{"formula": "hydroxylated monoclinic HfO2(-111), with 2.3 terminal OH and 2.3 bridging OH per nm²", "case": "surface O atom (bonded to 3 Hf, and to Hf of the adsorbate; 1.0 Å below the adsorbate-free surface's top heavy atom) beside the adsorbed product of the step (O)2Hf(NEtMe)2* + H2O → (O)2Hf(NEtMe)(OH)* + HNEtMe (earlier: Hf(NEtMe)4 binds at O-H and loses NEtMe as HNEtMe, then the grafted group loses NEtMe as HNEtMe to another O-H), coverage 0.76 per nm²", "xc": "r2SCAN+rVV10", "remark": "the product may have lower forms", "shortest bond length O-Hf [Å]": 2.09, "longest bond length O-Hf [Å]": 2.41, "bond length O-Hf (to the adsorbate) [Å]": 2.26}
{"formula": "SiH3SiH2SiH2* fragmentation step giving SiH3SiH2* + SiH2* on a NiSi(111) slab with an Ni/Si mixed termination", "xc": "optB88-vdW//rev-vdW-DF2", "remark": "not checked against measurements", "reaction energy (each species adsorbed separately) [eV]": -0.67}
{"formula": "low-density amorphous structure of InGaZnO4 at 4.75 grams per cubic centimetre", "case": "O atom (bonded to 3 Ga; 1.71 Å from the defect) at interstitial H (charge +1; as a hydroxyl; nearest metals Ga at 2.3 Å, Ga at 2.6 Å, In at 2.7 Å, Ga at 2.9 Å and Ga at 3.1 Å)", "xc": "r2SCAN meta-GGA", "remark": "not checked against measurements; a learned potential made the glass; includes a lasting rearrangement of the glass; without the cell's charged background, about 0.2 eV higher per unit of positive charge; with the core hole its sign may differ", "initial-state O 1s binding-energy shift (relative to its element's mean in the defect-free film) [eV]": 0.37, "initial-state O 1s binding-energy shift (relative to the same atom without the defect) [eV]": 0.94}
{"formula": "α-cristobalite SiO2(101) with 4.9 single silanols per nm²", "case": "reaction Hf-O-H* + TiCl4 → Hf-O-TiCl3* + HCl (next cycle's ligand exchange; following O-H* + HfCl4 → O-HfCl3* + HCl and then O-HfCl3* + H2O → O-HfCl2(OH)* + HCl and then O-HfCl2(OH)* + H2O → O-HfCl(OH)2* + HCl and then O-HfCl(OH)2* + H2O → O-Hf(OH)3* + HCl; the grafted Hf is bonded to one O and one OH of the surface), 1.63 nm² cell", "xc": "rev-vdW-DF2//r2SCAN+rVV10", "remark": "not checked against measurements", "reaction energy (from the separated reactants to the separated products, at the best site found) [eV]": -0.31}
{"formula": "vapor-phase conversion of TaI5 and AlH(CH3)2 into TaHI4 and Al(CH3)2I by exchange of ligands", "xc": "r2SCAN-D4//ωB97X-D3(BJ)", "remark": "not checked against measurements", "reaction enthalpy at 298 K [kJ/mol]": -66.7}
{"formula": "3C-SiC (F-43m) with Sn on 1.56% of the C sites (7.6×10²⁰ cm⁻³)", "case": "periodic array of neutral dopants, at the undoped r2SCAN lattice, no spin-orbit coupling", "xc": "r2SCAN meta-GGA", "remark": "not checked against measurements", "shift on doping of the lowest level into which the conduction band edge splits [eV]": -0.165, "spectral weight of the lowest level into which the conduction band edge splits [%]": 32, "shift on doping of the second-lowest level into which the conduction band edge splits [eV]": 0.051, "spectral weight of the second-lowest level into which the conduction band edge splits [%]": 65}
{"formula": "polar o-phase (Pca21) ZrO2 (010) film with 5 layers of metal ions and vacuum on both sides", "case": "polar c axis, bare surfaces", "xc": "HSE06 on r2SCAN+rVV10 geometries", "remark": "not checked against measurements", "energy of the crystal that it was cut from relative to the bulk monoclinic (P21/c) phase [meV per cation]": 62.7}
{"formula": "L12 YPt3", "sg": "Pm-3m", "xc": "r2SCAN + Boltzmann transport with electron-phonon scattering", "remark": "this method missed its lab check", "phonon-limited resistivity at 295 K [μΩ cm]": 14.2, "electron mean free path at 295 K, as ρλ over the phonon-limited resistivity [nm]": 7.66}
{"formula": "perovskite CaZrO3", "case": "(001) film at 0% biaxial strain, space group Pnma, pseudocubic axes a ≤ b", "xc": "DFT-LDA", "remark": "not checked against measurements", "lattice constant a [Å]": 3.954, "lattice constant b [Å]": 3.954, "lattice constant c [Å]": 3.959, "volume per formula unit [Å³]": 61.86, "mean bond angle at the anions that join octahedra [degrees]": 144.0, "largest deviation of a cell angle from 90° [degrees]": 2.1}
{"formula": "Pt-substitutional Se in freestanding ML 1T-PtSe2", "xc": "r2SCAN+rVV10", "remark": "depends on the cell's size; not checked against measurements", "formation energy when neutral (from solid Se and fcc Pt) [eV]": 1.78, "formation energy when neutral (Pt-rich) [eV]": 2.31, "formation energy when neutral (Se-rich) [eV]": 0.71}
{"formula": "amorphous In-Ga-Zn oxide (In:Ga:Zn = 4:1:1)", "case": "O atom (bonded to 3 In and 1 Zn at 2.02 to 2.32 Å), defect-free, quenched sample 2", "xc": "r2SCAN meta-GGA", "remark": "such values missed their lab check; a learned potential made the glass; the sign means little, as η is near 1", "quadrupole coupling C_Q of ¹⁷O [MHz]": 3.04, "field-gradient asymmetry η": 0.90}
{"formula": "CHCHCHCHCH adsorbed on Ni(111)", "xc": "r2SCAN+rVV10//rev-vdW-DF2", "remark": "the same calculation in rev-vdW-DF2 missed its lab check", "formation energy (against CH4(g) and H2(g)) [eV]": 5.28}
{"formula": "CuAl", "sg": "C2/m, No. 12", "case": "(100) surface, outer planes as cut: Cu/Al/Al/Cu at depths of 0.0/0.9/1.2/1.3 Å, axes: 12.1 × 4.1 × 6.9 Å", "xc": "rev-vdW-DF2", "remark": "not checked against measurements", "surface energy [J/m²]": 1.73}
{"formula": "Si(100)-(2×1) surface with all dimers doubly occupied by Cl (one per dimer atom)", "case": "one impact of a neutral 25 eV Ar atom, incident along the normal, aimed at a point 0.1 Å from the highest Si atom, on a line that passes 0.75 Å from Cl 1.9 Å above the top and 0.10 Å from Si at the top, slab at 0 K, depths below the host's highest atom, negative above it", "xc": "r2SCAN molecular dynamics", "remark": "one trajectory, not a mean", "kinetic energy of the slab (at 347.3 fs) [eV]": 7.30, "kinetic energy of the slab (at 431.3 fs) [eV]": 6.53}
{"formula": "bare Si(001)-2×1 surface with one Sn atom occupying the closest equivalent top-layer position that has no bond to the site", "case": "reaction PH3(g) → PH2* + H* (dissociative adsorption) at the two atoms of one dimer (bare Si and bare Si), 2.36 nm² surface cell", "xc": "r2SCAN+rVV10", "remark": "this method missed its lab check on barriers", "transition-state energy (relative to the separated reactants) [eV]": -0.53, "reverse barrier [eV]": 1.79}
{"formula": "Er-substituted m-phase ZrO2 (P21/c) with an Er cation fraction of 12.5% and a compensating O-vacancy fraction of 3.12%", "case": "stress-free, Zr28Er4O62 SQS supercell, one configuration", "xc": "r2SCAN+rVV10", "mean Born effective charge of Er [e]": 3.91, "mean Born effective charge of Zr [e]": 5.23, "mean Born effective charge of O [e]": -2.61}